rev-vdW-DF2 predicts that CCHCHCHC adsorbed on Al-terminated Al3Ta(110) (remark: this method missed its lab check) has an E_f (vs. CH4(g), H2(g)) of 6.56 eV.
HISS gives a missing Si atom near the interface of SiO2 on the polar faces of 4H-SiC (3.8 Å into the 4H-SiC from interface 2, the C face, (000-1), of 4H-SiC against SiO2, at a site bonded to 4 C, Fermi level at the VBM of 4H-SiC, against Si) (remark: one site in one model; the defect moves or rebonds away from this site; not checked against measurements) a defect formation energy in charge state +2 of 4.23 eV, a defect formation energy in charge state +1 of 5.65 eV and a defect formation energy in charge state 0 of 7.87 eV.
r2SCAN meta-GGA gives an interstitial O2 molecule in amorphous In-Ga oxide (In:Ga = 1:5) (at a site beside a void where it rests at charge 0 as a triplet O2 molecule, with O bonded to no metal, and O bonded to no metal, Fermi level at the conduction band minimum, against O2 gas) (remark: a learned potential made the glass; not checked against measurements, and a related check on crystals missed; without dispersion; one site in one model) a formation energy in charge state 0 of 0.56 eV and a formation energy in charge state -1 of -0.34 eV.
RPBE//rev-vdW-DF2 predicts that Ti(CH3C(CH2)CH3)Br3 adsorbed on Al-terminated γ-TiAl(110) (remark: the same calculation in rev-vdW-DF2 missed its lab check; some starts fell apart, so it may be short-lived) has a formation energy relative to Ti(s), HBr(g), CH4(g) and H2(g) of -0.31 eV.
RPBE//rev-vdW-DF2 predicts that AlCl2 adsorbed on Ru(0001) (remark: the same calculation in rev-vdW-DF2 missed its lab check; some starts fell apart, so it may be short-lived) has a formation energy, ΔE_form, using solid Al, HCl gas and H2 gas as references of -3.14 eV.
HSE06 hybrid DFT gives Cl on O's site in amorphous In-Ga-Zn oxide (In:Ga:Zn = 3:1:1) (at an O site originally bonded to In at 2.10 Å, In at 2.18 Å, In at 2.23 Å, In at 2.40 Å, Fermi level at the conduction band minimum, against ½Cl2 and ½O2) (remark: a learned potential made the glass; not checked against measurements; one site in one model) a formation energy in charge state +1 of 1.12 eV.
r2SCAN+rVV10//rev-vdW-DF2 gives adsorbed Ta(NH3)I5 on ε-TaN(10-11) (N termination) (remark: the same calculation in rev-vdW-DF2 missed its lab check; some starts fell apart, so it may be short-lived) a formation energy relative to Ta(s), HI(g), NH3(g) and H2(g) of -8.87 eV.
HSE06 hybrid DFT gives O at an interstitial site in low-density amorphous InGaZnO4, ρ = 5.24 g cm⁻³ (at a site where it rests at charge 0 as a peroxide ion, with O bonded to Ga at 1.94 Å, Ga at 1.97 Å, and O bonded to Zn at 1.97 Å, In at 2.34 Å, Fermi level at the conduction band minimum, against ½O2) (remark: a learned potential made the glass; not checked against measurements, and a related check on crystals missed; one site in one model; includes a lasting rearrangement of the glass) a formation energy in charge state -2 of -0.83 eV.
rev-vdW-DF2 predicts that Mo(NH)Cl4* on the Mo/N-terminated β-Mo2N(001) surface (remark: this method missed its lab check; some starts fell apart, so it may be short-lived) has a formation energy relative to Mo(s), HCl(g), NH3(g) and H2(g) of -6.72 eV.
r2SCAN meta-GGA gives a V_O filled by two H in amorphous In-Ga-Zn-O, In:Ga:Zn = 2:1:3 (site mean, EF set to the CBM, μ values = ½E(O2) and ½E(H2)) (remark: a learned potential made the glass; not checked against measurements) a formation energy in charge state +2 of 2.15 eV and a formation energy in charge state 0 of 3.89 eV.
r2SCAN meta-GGA predicts that molecular O2 at an interstitial site in a-In-Zn-O (In:Zn atomic ratio 5:1) (at the edge of a void, where it stays an S = 1 O2 molecule at net charge 0, neither O attached to a metal, electron chemical potential at the CBM, O2 gas reservoir) (remark: a learned potential made the glass; not checked against measurements, and a related check on crystals missed; without dispersion; one site in one model) has a formation energy in charge state 0 of 0.25 eV.
r2SCAN+rVV10//rev-vdW-DF2 gives the OH adsorbate on Ir(111) (remark: the same calculation in rev-vdW-DF2 missed its lab check) an E_f (vs. H2O(g), H2(g)) of 0.10 eV.
r2SCAN+rVV10//rev-vdW-DF2 gives adsorbed RhF2 on Al/Rh-terminated RhAl(110) (remark: the same calculation in rev-vdW-DF2 missed its lab check) a formation energy, ΔE_form, using solid Rh, HF gas and H2 gas as references of -0.38 eV.
r2SCAN+rVV10//rev-vdW-DF2 predicts that cyclo-C(CH3)CH2CH2CHCH adsorbed on Rh(211) (remark: the same calculation in rev-vdW-DF2 missed its lab check; the slab's lower magnetic state isn't used) has an E_f (vs. CH4(g), H2(g)) of 3.91 eV.
HISS predicts that interstitial H near the interface of Al2O3 on As-terminated In0.5Ga0.5As(001) (1.3 Å into the In0.5Ga0.5As from interface 2, the lower As-terminated (001) face of In0.5Ga0.5As against Al2O3, bonded to 1 As at charge +1, bonded to 1 As at charge -1, Fermi level at the VBM of In0.5Ga0.5As, against H2 molecules) (remark: one site in one model; not converged with the cell's size; not checked against measurements) has a defect formation energy in charge state -1 of 0.79 eV.
RPBE//rev-vdW-DF2 predicts that OH* on Al-terminated θ-CuAl2(001) (remark: the same calculation in rev-vdW-DF2 missed its lab check) has an E_f (vs. H2O(g), H2(g)) of -1.12 eV.
HISS predicts that an interstitial O2 molecule in 1:3:2 amorphous In-Ga-Zn oxide (ratio In:Ga:Zn) (relative to O2 in the gas phase, Fermi level at the CBM, averaged over positions next to voids) (remark: a learned potential made the glass; not checked against measurements, and a related check on crystals missed; without dispersion) has a formation energy in charge state 0 of 1.02 eV, a formation energy in charge state -1 of -0.23 eV and a formation energy in charge state -2 of -1.28 eV.
r2SCAN meta-GGA gives O-site N in amorphous In-Zn mixed oxide ([In]:[Zn] = 2:1) (oxygen position formerly bound to four indium atoms at 2.10, 2.18, 2.26 and 2.26 Å, Fermi level at the bottom of the conduction band, relative to half a molecule each of N2 and O2) (remark: a learned potential made the glass; not checked against measurements, and a related check on crystals missed; a single hole may be bound too weakly; one site in one model) a formation energy in charge state 0 of 4.85 eV.
optB88-vdW//rev-vdW-DF2 predicts that cyclo[C(CH3)CH2CH2CHCH] adsorbed on Sc/Si-terminated ScSi(010) (axes c < a < b) (remark: the same calculation in rev-vdW-DF2 missed its lab check; the program warned about an electronic state) has an E_f (vs. CH4(g), H2(g)) of 4.43 eV.
HISS gives nitrogen incorporated in place of oxygen in an amorphous oxide of In, Ga and Zn in the atomic ratio 2:1:2 (O site originally coordinated by two Ga (1.78, 1.91 Å) and one In (2.15 Å), Fermi level at the CBM, referenced to ½N2 and ½O2) (remark: a learned potential made the glass; not checked against measurements, and a related check on crystals missed; one site in one model) a formation energy in charge state +1 of 5.99 eV and a formation energy in charge state -1 of 4.43 eV.
rev-vdW-DF2 predicts that SiBrN(CH3)2 adsorbed on Si-terminated TaSi2(10-12) (remark: this method missed its lab check) has a formation energy relative to CH4(g), NH3(g), SiH4(g), HBr(g) and H2(g) of -0.84 eV.
rev-vdW-DF2 gives COOH adsorbed on N/Ti-terminated TiN(100) (remark: this method missed its lab check) a formation energy E_f with respect to gaseous H2O, CH4 and H2 of 1.35 eV.
rev-vdW-DF2 gives Ti(CH3CH(CH3)O)3(CH3C(CH3)O) adsorbed on Al-terminated Al3Ti(110) (remark: this method missed its lab check) a formation energy relative to Ti(s), CH4(g), H2O(g) and H2(g) of 1.72 eV.
RPBE//rev-vdW-DF2 predicts that adsorbed CH3CCH2N(CH3)CH3 on Al/Ni-terminated NiAl(110) (remark: the same calculation in rev-vdW-DF2 missed its lab check) has a formation energy E_f with respect to gaseous CH4, NH3 and H2 of 6.73 eV.